Crystal & Space group & System & Theory & Remark & Formation energy [eV per atom] & experiment \\
\hline
Mg$_2$In$_4$SbAs & Cc, #9 & - & GGA-PBE & doubtful: it includes the strain energy of another functional's geometry & -0.1 & - \\
SnSiO4 & I41md & - & r2SCAN meta-GGA & - & -2.3 & - \\
LiCuIn$_2$F$_8$ & C2/m, #12 & - & MS2 & doubtful: it includes the strain energy of another functional's geometry & -2.2 & - \\
Hf$_2$TiSnS$_8$ & Pm, #6 & - & GGA-PBE & doubtful: it includes the strain energy of another functional's geometry & -1.2 & - \\
TiRuO$_4$ & Cmmm, #65 & - & GGA-PBEsol & - & -2.0 & - \\
Sb$_2$OTe$_2$ & C2/m, #12 & - & PBE+D3(BJ) & - & -0.5 & - \\
ordered PbS$_{0.5}$Se$_{0.5}$ & R-3m, #166 & - & PET-MAD-S 1.6 (machine-learned potential) & - & -0.7 & - \\
CaCdC$_2$O$_6$ & R-3, #148 & - & GGA-PBE & doubtful: it includes the strain energy of another functional's geometry & -1.8 & - \\
Cd$_5$HgS$_3$Se$_3$ & Pm, #6 & - & GGA-PBE & - & -0.5 & - \\
Zn$_2$SiGeN$_4$ & Pc, #7 & - & GGA-PBEsol & doubtful: it includes the strain energy of another functional's geometry & -0.6 & - \\
PbSi$_9$ & R3m, #160 & - & GGA-PBE & - & 0.2 & - \\
Na$_2$PdAs$_2$ & Cmcm, #63 & - & GGA-PBE & - & -0.4 & - \\
LaNiC$_2$ & Amm2, #38 & - & GGA-PBE & - & -0.3 & - \\
InGaAlBP4 & Cm & - & GGA-PBEsol & - & -0.2 & - \\
HfZrSe$_2$Te$_2$ & Pm, #6 & freestanding sheet, 1-layer & DFT-LDA & doubtful: it includes the strain energy of another functional's geometry & -1.0 & - \\
orthorhombic NiGe & - & - & DFT-LDA & doubtful: it includes the strain energy of another functional's geometry & -0.3 & - \\
CuCrSe2 & R3m & - & GGA-PBEsol & - & -0.3 & - \\
Cs$_2$AgInClF$_5$ & I4mm, #107 & - & r2SCAN meta-GGA & - & -2.5 & - \\
NbTi$_3$O$_8$ & Cmmm, #65 & - & SevenNet-l3i5 (machine-learned potential) & - & -2.9 & - \\
Al$_4$PAs$_2$Sb & P3m1, #156 & - & r2SCAN+D3(BJ) & doubtful: it includes the strain energy of another functional's geometry & -0.5 & - \\
orthorhombic Sb$_2$Se$_3$ & - & - & r2SCAN+D4 & doubtful: it includes the strain energy of another functional's geometry & -0.3 & formation enthalpy -127.6 kJ/mol (orthorhombic, 298 K) \\
Mo$_2$N & P6$_3$/mmc, #194 & - & PET-OMat-S (machine-learned potential) & - & -0.3 & Mo2N (phase not stated): formation enthalpy -19.5 kcal/mol (298 K) \\
MgHf2N3I & P4/mmm & - & GGA-PBE & - & -1.3 & - \\
TaWMoS$_6$ & Cm, #8 & - & r2SCAN+D3(BJ) & - & -1.1 & - \\